Calculated properties

Formula, Space group, System, Method, Remark, Lowest zone-center optical phonon frequency (negative if imaginary) [1/cm]
La2Lu2Ge2O, I4/mmm, -, SevenNet-0 (machine-learned potential), -, -76.60
Ta2NbN3, P-6, -, PET-OMat-S (machine-learned potential), -, 154.1
LiScPb2O6, P-31m, -, MACE-MPA-0 (machine-learned potential), -, 45.06
UIr2Ge2, I4/mmm, (001)-plane biaxial strain: +2%, r²SCAN, not the ground state; doubtful, 84.56
C6H2F4O2, P2_1/c, "ε_biax = +3% in the (010) plane, all other strains zero", HSE06+D3(BJ), -, 31.06
TaRu2P2, P-3m1, -, PBEsol, -, 122.6
ordered Cs0.5K2.5P, P3m1, -, PET-OMat-S (machine-learned potential), -, 46.60
VIr2, Cmcm, -, SevenNet-0 (machine-learned potential), -, 61.67
SrLiTeF, P4/nmm, -, PET-MAD-S 1.6+D3(BJ) (machine-learned potential), -, 77.05
Sr2Ca3Pt2, C2/m, -, HSE06, -, 52.16
C4H6N4O4, R-3, at 4 GPa, r2SCAN+D3(BJ), -, 54.08
MgZrBi, P4/nmm, -, PET-OMat-S (machine-learned potential), -, 57.89
ordered Hf0.5Zr0.5AlN2, R3m, -, PET-OMat-S (machine-learned potential), -, 121.5
ordered Sr2Ta0.5Nb0.5NO3, Amm2, -, SevenNet-0+D3(BJ) (machine-learned potential), -, -85.55
CuAgSbO3, Pc, -, PBEsol, -, 39.65
ordered NiSi0.5Ge0.5, Fm-3m, at 8 gigapascals, PBEsol, -, 145.5
Cu2Ag3Sn, Cmmm, -, PBEsol, -, 76.77
HfMn2P2, I4/mmm, -, PBEsol, -, 108.8
Ga3B3As4Bi2, P3m1, -, PET-MAD-S 1.6 (machine-learned potential), -, 38.08
Cd3Zn3SeTe5, P2/m, -, PET-OMAD-S (machine-learned potential), -, -55.04
tetragonal CHN, I4mm, -, LDA, -, 269.1
C7H7N5O2S, P-1, at 6 gigapascals, r2SCAN+D3(BJ), -, 70.94
CuZrN2, P3m1, -, PET-MAD-S 1.6 (machine-learned potential), -, 110.8
TaWMo2Co12, P-6m2, -, PET-OMat-S (machine-learned potential), -, 100.7
CdSiSbAs, I212121, -, PBEsol, -, 34.78
MnCu14Ge, P4/mmm, -, PBEsol, -, 98.28
HfFeIr2, P4/mmm, -, r²SCAN, doubtful: it relaxed to a cell whose proportions differ from the given one's by over 8%, 111.9
MoCu3Co2, P-6m2, -, MACE-MPA-0 (machine-learned potential), -, 52.12
FeZn5Cd, Ama2, -, SevenNet-l3i5 (machine-learned potential), -, 37.59
LaNiNb2O7Br, P4/mmm, -, PET-OMat-S (machine-learned potential), -, 31.59
Al2CS, I-42d, -, SevenNet-l3i5 (machine-learned potential), -, 188.5
Hf2PdN, Cmcm, -, MACE-MPA-0 (machine-learned potential), -, 51.96